Within optB86b-vdW on r2SCAN geometries, vacancy-mediated W diffusion in orthorhombic NiSi in Pnma (Ni sublattice, paired with V_Ni, lattice parameters b < a < c) (remark: not checked against measurements; activation energies built on it missed their lab check) is found to have an activation energy for migration in the [010] direction of 2.05 eV, an upper limit on the migration energy for diffusion in all three dimensions of 2.46 eV and a highest saddle-point energy for solute jumps, relative to the most stable solute–vacancy pair of 2.05 eV. Ag$_{\mathrm{i}}$ diffusion in rock salt MgO (path: the lowest for long-range travel, charge +1) was studied in HSE06 (remark: not checked against measurements), where its migration energy ΔE$_m$ equals 0.11 eV. Diffusion of the Ge$_{\mathrm{Si}}$-Vac$_{\mathrm{Si}}$ complex in C54 TiSi$_2$ (path: the lowest for long-range travel along one line) was studied in PBEsol (remark: not checked against measurements), where its migration energy ΔE$_m$ equals 0.77 eV. an adatom of ruthenium on the Os$_2$Al$_3$-type Ru$_2$Al$_3$(103) surface terminated by both Al and Ru atoms (non-reconstructed surface, lowest-γ termination) was studied in PBEsol (remark: the same calculation in r2SCAN missed its lab check on pure metals' adatoms; a lower path may exist; uses lower magnetic states in which it wasn't relaxed), where its activation energy for migration across [010] equals 2.34 eV and its E$_a$ of diffusion ⊥ [010], formation energy included, stoichiometric crystal at 300 °C equals 3.42 eV.